DFT results

With MEAM (force field), we obtain for Fe5CoNi (R3m, #160) a lowest optical phonon frequency at Γ (imaginary shown as negative) of 49.46 cm⁻¹.
Calculations on RuPtNi3Al5 (P4mm) with PET-OMat-S (machine-learned potential) yield a lowest optical phonon frequency at Γ (imaginary shown as negative) of 71.26 cm⁻¹.
With MACE-MPA-0 (machine-learned potential), we obtain for MnPd2Pt9 (P4/mmm, #123) a lowest optical phonon frequency at Γ (imaginary shown as negative) of 56.02 cm⁻¹.
With SevenNet-l3i5 (machine-learned potential), we obtain for CaSn2O5 (C2/c, #15) a lowest optical phonon frequency at Γ (imaginary shown as negative) of -59.32 cm⁻¹.
With PET-MAD-S 1.6 (machine-learned potential), we obtain for Ag3InAl2Se6 (I-4, #82) a lowest optical phonon frequency at Γ (imaginary shown as negative) of 27.56 cm⁻¹.
With PET-OMat-S (machine-learned potential), we obtain for In4NAsP2 (P3m1, #156) a lowest optical phonon frequency at Γ (imaginary shown as negative) of 37.52 cm⁻¹.
With r2SCAN+D3(BJ), we obtain for C4HClN2S2 (P21/c, #14) a lowest optical phonon frequency at Γ (imaginary shown as negative) of 24.82 cm⁻¹.
Calculations on CoPtNi2Cu4 (I4mm, #107) with r²SCAN yield a lowest optical phonon frequency at Γ (imaginary shown as negative) of 104.0 cm⁻¹.